Simulation summary

- MoMnIr<sub>6</sub> [P-6m2, hexagonal]: MACE-MPA-0 (machine-learned potential) (remark: not the ground state) bulk modulus B<sub>0</sub> 294 GPa
- L10 AuCu [P4/mmm], +1.6% uniaxial strain along [110], other dimensions held: rev-vdW-DF2 (remark: doubtful) average Fermi velocity 9.148 10⁵ m/s
- LaFeSi [P4/nmm, tetragonal]: optB88-vdW mean atomic volume 19.9 Å^3/atom
- In2Al4As5Sb [P3m1], +1% biaxial strain in the (0001) plane: r2SCAN0 computed lowest direct bandgap 2.056 eV
- Al2SSe2 [Cc], +0.5% uniaxial strain along [001]: r2SCAN meta-GGA mean atomic volume 24.4 Å^3/atom
- TaNi<sub>6</sub>Ga [P4/mmm, tetragonal]: r2SCAN meta-GGA theoretical density 10.87 g/cm^3, mean distance to the closest neighbouring atom 2.520 Å, cell parameter a 3.599 Å, lattice parameter c 7.108 Å, mean bond length between the Ta site and its 12 nearest neighbours 2.545 Å
- L12 AlCo<sub>3</sub>, 120° spin structure: WC net magnetization 0.00 μB/atom
- BaSrGa<sub>2</sub> [C2, monoclinic]: r2SCAN meta-GGA theoretical density 4.098 g/cm^3, mean distance to the closest neighbouring atom 2.976 Å, cell parameter a 8.830 Å, lattice constant b 15.18 Å, lattice parameter c 9.086 Å, cell angle beta (conventional cell) 104.1 deg
- Fr<sub>2</sub>AsOF<sub>5</sub> [I4mm, tetragonal]: DFT (PBEsol) (remark: doubtful: the cell isn't fully relaxed) mean atomic volume 21.4 Å^3/atom
- Y<sub>3</sub>Cu<sub>2</sub>Pd<sub>2</sub>Ga<sub>4</sub> [Cm, monoclinic], biaxial ε<sub>∥</sub> = +1.5%, (001) plane: r2SCAN meta-GGA mean atomic volume 18.6 Å^3/atom
- LaRhIn<sub>4</sub>Si<sub>2</sub> [P4/mmm, tetragonal]: r2SCAN meta-GGA bulk modulus B<sub>0</sub> 83 GPa
- SnGeSe4 [P-42c]: SevenNet-l3i5 (machine-learned potential) mean atomic volume 31.4 Å^3/atom
- SbS [P-3m1, trigonal], biaxial ε<sub>∥</sub> = -0.5%, (0001) plane: DFT-LDA mean atomic volume 23.8 Å^3/atom
- In<sub>5</sub>AlGa<sub>2</sub>PAs<sub>7</sub> [Pm, monoclinic], biaxial ε<sub>∥</sub> = -1.5%, (100) plane: GW (G0W0@HSE06) computed lowest direct bandgap 0.926 eV
- PbZrP<sub>2</sub>O<sub>8</sub> [C2/m, monoclinic], fixed BaZrP<sub>2</sub>O<sub>8</sub> cell: r2SCAN meta-GGA (remark: doubtful) directionally averaged hole effective mass (harmonic mean) 3.293 m_0
- MoNi<sub>7</sub> [Fm-3m, cubic]: DFT (PBEsol) single-crystal elastic constant C44 140.2 GPa, Poisson's ratio (Voigt–Reuss–Hill average) 0.317, longitudinal sound speed in the polycrystalline material 6.225 km s⁻¹, S-wave velocity of the polycrystalline material 3.224 km s⁻¹, Debye characteristic temperature from elastic data 483.7 K
- Sn<sub>3</sub>SeTe<sub>2</sub> [P-3m1, trigonal]: PET-OMAD-S (machine-learned potential) formation energy -0.34 eV per atom
- MgPd<sub>2</sub>Zn [P4/mmm, tetragonal], ordering with P4/mmm symmetry, 67% of pairs unlike: r2SCAN+SOC (remark: doubtful: the k-mesh, or the interpolation on it, may be too coarse) near-Fermi-level density of states (DOS, window half-width ≈ 0.4 eV) 0.260 states/eV per atom, total-energy difference E − E(ordered Fm-3m) -8.441 meV per atom
- rock salt CaO, biaxial ε<sub>∥</sub> = -1.2%, (110) plane: rigid-ion Morse (force field) energy relative to the unstrained structure 2.775 meV per atom, mean in-plane normal stress in the tension-positive convention -2.775 GPa
- ZrTiAs<sub>2</sub>Se<sub>2</sub> [C2/m, monoclinic]: MS-B86bl near-Fermi-level density of states (DOS, window half-width ≈ 0.4 eV) 0.215 states/eV per atom
- La<sub>2</sub>Sc<sub>4</sub>As<sub>2</sub>S [Cm, monoclinic], biaxial ε<sub>∥</sub> = -0.8%, (001) plane: PET-OMat-S (machine-learned potential) mean atomic volume 24.0 Å^3/atom
- In<sub>3</sub>Al<sub>2</sub>As<sub>2</sub>Sb<sub>3</sub> [R3m, rhombohedral], biaxial ε<sub>∥</sub> = -2%, (0001) plane: r2SCAN meta-GGA mean atomic volume 29.2 Å^3/atom
- SbInF<sub>6</sub> [R-3, rhombohedral], biaxial ε<sub>∥</sub> = -2.25%, (0001) plane: DFT (PBEsol) energy relative to the unstrained structure 1.659 meV per atom, mean in-plane normal stress in the tension-positive convention -0.179 GPa
- rhombohedral CaSiF6 [R-3], ε_[0001] = -1%, uniaxial: DFT (PBEsol) (remark: doubtful: the pseudopotential, basis or grid may have caused an error) mean atomic volume 14.0 Å^3/atom